DFT results

r2SCANh run on orthorhombic BiIrSc2O8 (Cmmm), neutral O-site vacancy (next to 1 Bi, 1 Ir and 1 Sc), 24-atom cell (remark: not the ground state) finished: calculated highest occupied to lowest unoccupied eigenvalue gap = 1.318 eV, M_tot per cell = 3.998 μB, largest on-site spin moment = 1.193 μB
SG4 run on chalcopyrite BeSiN2 finished: average electron effective mass = 0.35 m0
DFT-r2SCAN run on monoclinic BiSn2AgNi3(010) surface (Cm), 8.3 Å film finished: E_vac − E_F = 4.42 eV
HLE16 run on zinc-blende ZnS (F-43m), Co substitutional on Zn, 1 in 27 finished: M_tot per cell = 2.999 μB, largest on-site spin moment = 2.339 μB
MACE-MPA-0 (machine-learned potential) run on CuI3 (P-1), neutral I vacancy (site 3 of 3), 32-atom cell, Cu-rich (remark: doubtful: it relaxed to a cell whose proportions differ from the given one's by over 8%) finished: E_form = -0.06 eV
DFT-PBEsol run on triclinic VTiMnSe4 (P1), Hf substitutional on Ti, 1 in 4 (remark: doubtful: it relaxed to a cell whose proportions differ from the given one's by over 8%) finished: mean density of states in a window of roughly ±0.4 eV centred on E_F = 0.491 states/eV per atom, M_tot per cell = 0.059 μB, largest on-site spin moment = 3.784 μB
DFT-HSE06 run on monoclinic Pt2BaAsSb(010) surface (P21/m), 4.6 Å film (remark: doubtful: it includes the strain energy of another functional's geometry) finished: specific surface energy = 0.57 J m-2
DFT-PBEsol run on CoNi3 (R-3m), (10-10) surface, 4.2 Å film finished: specific surface energy = 2.73 J m-2